Formula & Symmetry & Theory & Remark & Conduction-band effective mass [m_e] \\
\hline
trigonal zinc silicon nitride & P3m1, trigonal & DFT-PBEsol & - & 0.24 \\
rhombohedral ordered BaS0.25Se0.75 & R-3m, rhombohedral & r2SCAN+D4 & - & 0.42 \\
rhombohedral ordered Hg0.25Cd0.75S0.5Se0.5 & R3m, rhombohedral & OFR2 & doubtful: the gap is so narrow that the bands may be inverted & 0.04 \\
trigonal Cs2LaAgI6 & P-3m1, trigonal & DFT-PBEsol & - & 0.67 \\
tetragonal PbHg2ZnS4 & I-42m, tetragonal & optB88-vdW & - & 0.29 \\
TlGaCl5F & P1 & BLYP & - & 0.49 \\
RbNaPtC2 & P3m1 & DFT (LDA) & - & 0.19 \\
NaScSTe & Cc & WC & - & 0.73 \\
CaBi2S4 & R-3m & r2SCAN+D3(BJ) & - & 0.31 \\
trigonal CsLiCdO2 & P3m1, trigonal & MS-PBEl & - & 0.30 \\
trigonal Cd2Al2Se3Te2 & P-3m1, trigonal & SCAN & - & 0.33 \\
K5H4Br & Immm & DFT (LDA) & - & 0.59 \\